DFT results

r2SCAN predicts that As on Si's site in alpha-quartz SiO2 in P3221 (net spin 1 μB at charge 0 and 0 μB at charge -1) (remark: one charge is never the lowest (negative U)) has a configuration coordinate displacement ΔQ for the 0/-1 transition of 3.12 amu^½ Å and a ΔR_max between charge states 0 and -1 of 0.24 Å. r2SCAN gives interstitial Ga in InGaZnO4 in P2/m (with its cations ordered, net spin 1 μB at charge +2 and 0 μB at charge +1, in a metastable form at charge +2) (remark: one charge is never the lowest (negative U); the same atoms are lower as another defect) a configuration coordinate displacement ΔQ for the +2/+1 transition of 1.48 amu^½ Å and a ΔR_max between charge states +2 and +1 of 0.10 Å. DD-r2SCAN predicts that the point defect B_i in 4H-silicon carbide in P63mc (N↑ − N↓ equivalent to 0 μB at q = +3 and 1 μB at q = +2, higher-lying local minimum at q = +2) has a configuration coordinate displacement ΔQ for the +3/+2 transition of 2.67 amu^½ Å and a ΔR_max between charge states +3 and +2 of 0.68 Å. HISS gives Bi on Hf's site in monoclinic HfO2 in P21/c (net spin 0 μB at charge +1 and 1 μB at charge 0) (remark: one charge is never the lowest (negative U)) a configuration coordinate displacement ΔQ for the +1/0 transition of 1.66 amu^½ Å and a ΔR_max between charge states +1 and 0 of 0.15 Å. HSE06 predicts that S on Si's site next to interstitial C in diamond cubic Si in Fd-3m (net spin 1 μB at charge +1 and 0 μB at charge 0) (remark: the same atoms are lower as another defect) has a configuration coordinate displacement ΔQ for the +1/0 transition of 0.96 amu^½ Å and a ΔR_max between charge states +1 and 0 of 0.07 Å. HISS predicts that the point defect Ir_Si in β-silicon nitride in P63/m (net magnetization 2 μB (q = -1), 1 μB (q = -2)) (remark: the spin is unsure) has a configuration coordinate displacement ΔQ for the -1/-2 transition of 3.36 amu^½ Å and a ΔR_max between charge states -1 and -2 of 0.30 Å. HSE06 gives the point defect Au_i in corundum (alumina) (net magnetization 0 μB (q = +5), 1 μB (q = +4)) (remark: the same atoms are lower as another defect; one charge is never the lowest (negative U); an unsure charge correction) a configuration coordinate displacement ΔQ for the +5/+4 transition of 1.57 amu^½ Å and a ΔR_max between charge states +5 and +4 of 0.18 Å. DD-r2SCAN predicts that the point defect Fe_Ga in hexagonal gallium nitride (net magnetization 5 μB (q = 0), 4 μB (q = -1)) (remark: this level is far from its measurements) has a configuration coordinate displacement ΔQ for the 0/-1 transition of 0.89 amu^½ Å and a ΔR_max between charge states 0 and -1 of 0.08 Å. HSE06 gives Pt on Hf's site in HfZrO4 in Pc (net spin 0 μB at charge 0 and 1 μB at charge -1) a configuration coordinate displacement ΔQ for the 0/-1 transition of 4.11 amu^½ Å and a ΔR_max between charge states 0 and -1 of 0.49 Å. HSE06 gives Sb on Ge's site next to a vacancy of Ge in diamond-cubic Ge in Fd-3m (net spin 1 μB at charge 0 and 2 μB at charge -1) (remark: the spin is unsure; depends on the cell's size) a configuration coordinate displacement ΔQ for the 0/-1 transition of 3.63 amu^½ Å and a ΔR_max between charge states 0 and -1 of 0.18 Å. DD-r2SCAN gives the point defect V_Si in hafnon (hafnium silicate) (N↑ − N↓ equivalent to 1 μB at q = -3 and 0 μB at q = -4, higher-lying local minimum at q = -3) (remark: one charge is never the lowest (negative U); an unsure charge correction) a configuration coordinate displacement ΔQ for the -3/-4 transition of 3.39 amu^½ Å and a ΔR_max between charge states -3 and -4 of 0.18 Å.